First-principles data

Formula & Symmetry & System & Theory & Result \\
\hline
Al$_{3}$Cu$_{3}$P$_{8}$Se$_{4}$Si$_{5}$ & I$\bar{4}$ & carriers: holes & HSE & HSE06 hole effective mass along the lightest direction 0.78 m_e; m$_{h}$* in the heaviest direction (HSE06) 1.18 m_e; assured m*$_{DOS}$,h (HSE06) 1.18 m_e; valence band complexity factor N$_{v}$*K* from HSE06 1.6; assured hole Fermi surface complexity factor (HSE06) 1.6; smallest HSE06 direct gap between the top two valence bands near the band edge 0.02 eV \\
MgCdZn2Be4Te8 & P1 & - & HSE & HSE06 hole effective mass along the lightest direction 0.36 m_e; m$_{h}$* in the heaviest direction (HSE06) 0.98 m_e; assured m*$_{DOS}$,h (HSE06) 0.47 m_e \\
monoclinic Cu$_{2}$GeS$_{3}$ & - & carriers: holes & HSE & HSE06 hole effective mass along the lightest direction 0.25 m_e; m$_{h}$* in the heaviest direction (HSE06) 2.64 m_e; assured m*$_{DOS}$,h (HSE06) 1.19 m_e; valence band complexity factor N$_{v}$*K* from HSE06 2.7; assured hole Fermi surface complexity factor (HSE06) 2.7; smallest HSE06 direct gap between the top two valence bands near the band edge 0.03 eV \\
MgBe3TeSe3 & Pmn21 & carriers: holes & HSE & HSE06 hole effective mass along the lightest direction 0.65 m_e; m$_{h}$* in the heaviest direction (HSE06) 1.00 m_e; assured m*$_{DOS}$,h (HSE06) 0.80 m_e; valence band complexity factor N$_{v}$*K* from HSE06 1.0; assured hole Fermi surface complexity factor (HSE06) 1.0; smallest HSE06 direct gap between the top two valence bands near the band edge 0.02 eV \\